methylated amorphous SiO2 with 2.8 Si-CH3/nm² and 1.4 OH/nm² (model of SiOCH), reaction O-H* + Ru(cymene)(chd) → O-Ru(chd)(cymene·H)* (Ru(cymene)(chd) = (1,3-cyclohexadiene)(p-cymene)ruthenium), supercell area 1.45 nm², p_gas = 10 Pa by transition-state theory on ωB97M-V//r2SCAN+rVV10 (remark: r2SCAN+rVV10 missed its lab check on sticking probabilities; a lower path may exist; one patch of a glass that a learned potential made; the product can fall back, so it assumes a further step that takes 1 s; the slab may have a lower form; with estimated vibrations) => log10 of the net rate per site in s⁻¹, ignoring competing reactions (150 °C) -15.9, log10 of the net rate per site in s⁻¹, ignoring competing reactions (250 °C) -15.3, log10 of the net rate per site in s⁻¹, ignoring competing reactions (350 °C) -15.4, log10 of the net rate per site in s⁻¹, ignoring competing reactions (450 °C) -15.5
hydrated C2H7O7P2⁻ ion in solution, singlet, closed by a hydrogen bond from an acidic OH to another of its oxygens, protonated at alcohol O and phosphoryl O ×3; ligand, in any protonation state: 1-hydroxyethane-1,1-diphosphonate by B3LYP-D4/C-PCM with 12 explicit outer waters => mean number of hydrogen bonds donated to the outer waters 2.3, mean number of hydrogen bonds accepted from the outer waters 8
one Sb atom filling a single Si vacancy in the top atomic layer of the Si-terminated (10-12) facet of TaSi2 by BEEF-vdW on rescaled rev-vdW-DF2 geometries (remark: the same calculation in rev-vdW-DF2 missed its lab check on pure metals) => substitution energy (Sb taken from gaseous SbH3 minus 3/2 H2, Si returned to solid Si) -1.85 eV, segregation energy (from the like site 4.2 Å deep, negative if this site is favored) -2.31 eV
Cu (space group Fm-3m, #225), Cu-site Al at the energy barrier top for 1/6[11-2] shear on (111) by RPBE on r2SCAN geometries (remark: not checked against measurements) => segregation energy (on the site nearest the fault plane, negative if bound) -0.023 eV
aqueous conversion of [Zn(C3H3O4)(H2O)5]⁺ (octahedral, singlet, ligand bound by 1 carboxyl O, protonated at carboxyl O) to [Zn(C3H3O4)(H2O)3]⁺ (trigonal bipyramidal, singlet, ligand bound by 2 carboxyl O, protonated at carboxyl O), balanced by liquid water; ligand, in any protonation state: malonate by PBE0-D3(BJ)/SMD//B3LYP-D4 with no outer waters (remark: not checked against measurements) => standard Gibbs energy change at 25 °C 3.9 kJ/mol
gas-phase dissociation GaH2(OiPr)⁻ → GaH(OiPr)⁻ + H by ωB97M-V//ωB97X-D3(BJ) (remark: not checked against measurements) => dissociation energy at 0 K 2.00 eV
dissociation of adsorbed MoO2(NH2) into adsorbed MoO(NH2) and O on Mo/N-terminated β-Mo2N(001) by r2SCAN+rVV10//rev-vdW-DF2 (remark: the same calculation in rev-vdW-DF2 missed its lab check) => activation barrier from the adsorbed reactant 0.95 eV
clean Si(001)-2×1, reaction SiHCl3(g) → SiCl3* + H* (dissociative adsorption; SiCl3 goes to the Ge atom and H to the Si atom) at neighbouring atoms of two dimers in one row (bare Si and bare Ge), 2.36 nm² cell by transition-state theory on rev-vdW-DF2//r2SCAN+rVV10 (remark: r2SCAN+rVV10 missed its lab check on barriers; the path was followed in a higher electronic state) => log10 of the rate constant of crossing the barrier in s⁻¹ (from the adsorbed state, 800 °C) 10.2, log10 of the rate constant of crossing the barrier in s⁻¹ (from the adsorbed state, 1000 °C) 10.4
amorphous Al2SiO5, reaction Al-O + H2O → Al-OH + H-O of one molecule with one Al-O bond, at one 1.92 Å bond picked for a low transition state, with the attacked Al bonded to 5 O, and the leaving O to 3 Al at angles of 124° and 127° to the bond, with the molecule beside it, before it reacts by r2SCAN+rVV10 (remark: a learned potential made the glass) => Bader charge of the attacked Al 2.53 e, Bader charge of the leaving O -1.66 e, Bader charge of the molecule's O -1.36 e, Bader charge of the transferred H 0.65 e
monoclinic HfO2 (space group P2_1/c, #14), arsenic on the hafnium site (As_Hf), total magnetic moment 1 μB for q = 0 and 0 μB for q = -1 by HISS (remark: one charge is never the lowest (negative U); the host also self-traps holes; such values missed their lab check) => emission width at 0 K (hole capture at charge -1) 0.50 eV
one Fe atom on free-standing monolayer 1T-SnS2 with one S vacancy in the upper face, at the transition state for passing through by r2SCAN+rVV10 => height above the sheet's mid-plane 0.26 Å, Bader charge of Fe 0.48 e, Hirshfeld moment of Fe 1.79 μB, net spin moment 2 μB, shortest Fe-S distance 2.09 Å, shortest Fe-Sn distance 2.41 Å
gas-phase dissociative ionization e⁻ + Mo(NtBu)2(OH) → Mo(NtBu)(OH) + NtBu⁺ (rearranged) + 2 e⁻ by PBE0-D3(BJ)//ωB97X-D3(BJ) (remark: not checked against measurements) => thermochemical threshold energy at 0 K 10.22 eV